[DFT-HSE06] monoclinic HfO2 (space group #14), Nb–H complex (Nb_Hf–H_i), charge +1, spin 1/2, about C1 symmetry, nucleus: O with 1 Nb at 2.15 Å and 3 Hf at 2.16 to 2.24 Å, 2.15 Å from the atom with the most spin: principal component of A(¹⁷O) with the smallest absolute value = 1.72 MHz, ¹⁷O A-tensor eigenvalue of intermediate magnitude = 2.85 MHz, ¹⁷O HFC principal value A_ii (greatest in magnitude) = -6.81 MHz, core-polarisation term of the isotropic ¹⁷O HFCC = 0.80 MHz
[r2SCAN-D4/SMD//B3LYP-D4] HCl-induced splitting of AlF2(H2O)-OAl(OH)2(H2O) (Al2O3 model cluster) at its Al–O bond under aqueous conditions, pathway with the new ligand coordinating to the metal first, 3 additional explicit waters, preformed etchant complex at 1 mol/L (remark: this method missed its lab check; the change with temperature is unreliable; the metal has fewer neighbors than in many solids, so may react far more easily than its film; the metal may hold too few waters; ωB97M-V's barriers on metals are below measured ones; forms with a further bridge, which can be much lower, were left out): log10 of the per-bond transition state theory rate in s⁻¹ at 80 °C with 1 M preformed etchant complex = 4.1
[binary-encounter-Bethe (BEB) theory on G0W0 levels//ωB97X-D3(BJ)] gaseous TeCl4, name: tellurium tetrachloride (remark: not checked against measurements): incident electron energy at maximum ionization cross section = 66 eV
[RPBE//rev-vdW-DF2] PF3 adsorbed on Al-terminated NiAl(100) (remark: the same calculation in rev-vdW-DF2 missed its lab check on binding energies): harmonic Gibbs free energy of adsorption at 10 Pa and 200 °C = -0.41 eV, harmonic Gibbs free energy of adsorption at 10 Pa and 300 °C = -0.17 eV, harmonic Gibbs free energy of adsorption at 10 Pa and 400 °C = 0.07 eV